Calculated properties

According to GGA-PBEsol, a neutral boron-on-arsenic antisite (B_As) in Nb5B2As [Fmmm, no. 69] (32-atom cell, μi = μi(pure element)) has an energy of formation of 1.49 eV.
At the GGA-PBEsol level, a neutral Ca-on-Rh antisite in CaRh2B2 [Fddd] (30-atom cell, from the pure elements) shows an energy of formation of 4.44 eV.
According to r²SCAN, the neutral gallium vacancy (V_Ga) (site 2 of 3) in InGa5P6 [Pmm2, no. 25] (24-atom cell, μi = μi(pure element)) (remark: doubtful: it includes the strain energy of another functional's geometry) has an energy of formation of 4.66 eV.
According to AM05, a neutral gallium-on-magnesium antisite (Ga_Mg) in Ca2Mg3Ga [R-3m, no. 166] (24-atom cell, μi = μi(pure element)) (remark: doubtful: it includes the strain energy of another functional's geometry) has an energy of formation of -0.58 eV.
According to vdW-DF-cx, a neutral Sb-on-In antisite in InGa2P2Sb [Cm] (36-atom cell, from the pure elements) (remark: doubtful: it includes the strain energy of another functional's geometry) has an energy of formation of 1.86 eV.
According to MACE-MPA-0 (machine-learned potential), the neutral aluminum vacancy (V_Al) in InGaAlN3 [P3m1, no. 156] (24-atom cell, μi = μi(pure element)) has an energy of formation of 8.46 eV.
At the TPSS level, the neutral germanium vacancy (V_Ge) (site 2 of 7) in SnGe11 [Pmm2, no. 25] (supercell size: 24 atoms, chemical potential limit: Ge-rich) (remark: doubtful: it includes the strain energy of another functional's geometry) shows an energy of formation of 1.29 eV.
At the r²SCAN level, the neutral platinum vacancy (V_Pt) in Fe4PtPd3 [Cmmm, no. 65] (32-atom cell, μi = μi(pure element)) (remark: doubtful: it includes the strain energy of another functional's geometry) shows an energy of formation of 2.45 eV.
According to r2SCAN+rVV10, a neutral As vacancy (site 1 of 4) in BeAs2 [P21/c] (48-atom cell, As-rich) (remark: doubtful: it includes the strain energy of another functional's geometry) has an energy of formation of 3.05 eV.
At the MACE-MPA-0 (machine-learned potential) level, a neutral vanadium-on-hafnium antisite in HfV2Ga4 [I4/mmm, no. 139] (28-atom cell, μi = μi(pure element)) shows an energy of formation of 1.36 eV.
At the MACE-MPA-0 (machine-learned potential) level, neutral oxygen in an interstitial position (O_i) in Mg2Ru2P [C2/m, no. 12] (30-atom cell, μi = μi(pure element)) shows an energy of formation of -1.94 eV.
At the MACE-MPA-0 (machine-learned potential) level, the neutral silver vacancy (V_Ag) (8-fold site) in Sr7Pd2Ag2 [Imm2, no. 44] (33-atom cell, μi = μi(pure element)) shows an energy of formation of 0.76 eV.